DFT results

| Compound | Symmetry | System | Theory | Remark | Result | experimental value |
|---|---|---|---|---|---|---|
| ZrMoS4 | - | sheet | DFT-PBEsol | - | electronic DOS in a window of about ±0.2 eV centered on the Fermi energy 0.573 states/eV per atom | - |
| TaCrBa3O7 | I4mm | - | PBE+U | - | maximum atom-resolved spin moment 2.900 μB | - |
| Zr2CN | R-3m | - | DFT (LDA) | - | formation energy -1.60 eV atom⁻¹ | - |
| PdK2As2 | Cmcm | - | DFT-PBE | - | theoretical band gap E_g 0.63 eV | - |
| Al5Ta | R-3c | +1.5% axial strain in the [0001] direction | DFT-PBE | doubtful | strain-induced change in total energy 2.817 meV atom⁻¹ | - |
| In8Te3Se3S2 | Pm | - | PBE+D3(BJ) | - | theoretical direct band gap 0.189 eV | - |
| CCoTS (Cu2CoSnS4) | Fmm2 | - | MACE-MPA-0 (machine-learned potential) | - | formation energy -0.31 eV atom⁻¹ | - |
| Ti3WSi4 | Pmm2 | biaxial ε_∥ = -0.5%, (001) plane | DFT-PBE | - | unit-cell parameter a 2.996 Å; unit-cell parameter b 8.115 Å; lattice constant c 4.886 Å; ρ_calc 6.148 g/cm3; ⟨d_NN⟩ 2.620 Å; minimum distance from Ti to its nearest neighbors 2.613 Å | - |
| Mg3ZnO4 | P3m1 | +1.5% biaxial strain in the (11-20) plane | DFT-PBE | - | theoretical band gap E_g 2.00 eV | - |
| CoRhFe2 | Cmcm | biaxial ε_∥ = +3%, (001) plane | DFT-PBE | - | V/N 13.0 Å³/atom | - |
| Al9NbTaTi | Fmm2 | - | revTPSS | - | electronic DOS in a window of about ±0.4 eV centered on the Fermi energy 0.266 states/eV per atom | - |
| Sn2AlAgLi4 | C2/m | - | revPBE | - | formation energy -0.23 eV atom⁻¹ | - |
| WTaO4 | P-6m2 | - | rVV10 | - | unit-cell parameter a 2.929 Å; lattice constant c 9.818 Å; ρ_calc 9.762 g/cm3; ⟨d_NN⟩ 2.082 Å; minimum distance from W to its nearest neighbors 2.085 Å; distance from W to its farthest first-shell neighbor 2.085 Å | - |
| scandium orthophosphate (ScPO4) | I-4 | - | DFT-PBE | - | formation energy -2.86 eV atom⁻¹ | - |
| TiMoCoAl | Pmmm | -3% biaxial strain in the (010) plane | EAM (force field) | doubtful: it relaxed to a cell whose proportions differ from the given one's by over 8% | minimum optical phonon frequency ω_min at the Γ point (imaginary modes negative) 22.66 cm⁻¹ | - |
| magnesium silicon arsenide (MgSiAs2) | R-3m | biaxial ε_∥ = +3%, (0001) plane | DFT-PBEsol | without LO-TO splitting | highest phonon wavenumber at q = 0 (without LO–TO splitting) 282 cm⁻¹ | - |
| Ge5Si3 | Pmm2 | uniaxial strain ∥ [100]: +1.5%, transverse dimensions constant | HSE06@PBE | - | theoretical band gap E_g 0.93 eV | - |
| GePb2O6 | C222 | - | DFT-PBE | - | ρ_calc 4.741 g/cm3; ⟨d_NN⟩ 1.906 Å; unit-cell parameter a 5.960 Å; unit-cell parameter b 10.19 Å; lattice constant c 6.723 Å; avg. NN distance at the Pb site (4 neighbors) 2.066 Å | - |
| Ge2SnTiO6 | Pmm2 | - | revPBE | - | m_e* 0.47 m_e | - |
| AlB6N4As3 | Cm | - | PET-MAD-S 1.6 (machine-learned potential) | doubtful: it relaxed to a cell whose proportions differ from the given one's by over 8%; without LO-TO splitting | highest phonon wavenumber at q = 0 (without LO–TO splitting) 1098 cm⁻¹ | - |
| Pt2Cu3La | P6/mmm | +1.6% axial strain in the [1-100] direction | DFT-r2SCAN | - | avg. transverse strain ε_T -0.516 % | - |
| L11 CoPt | - | - | DFT-PBE | not the ground state | electronic DOS in a window of about ±0.4 eV centered on the Fermi energy 1.495 states/eV per atom; maximum atom-resolved spin moment 1.915 μB | CoPt (CuAuI type, P4/mmm): ordered moment 1.6 μB (for Co, ordered) |
| SnCoCuAg | R3m | - | DFT-PBEsol | - | electronic DOS in a window of about ±0.2 eV centered on the Fermi energy 0.934 states/eV per atom; near-E_F spin polarization -60.68 %; maximum atom-resolved spin moment 1.407 μB | - |
| NiPtFeMn | Pmmm | biaxial ε_∥ = -2.4%, (001) plane | PET-OMat-S (machine-learned potential) | - | V/N 11.6 Å³/atom | - |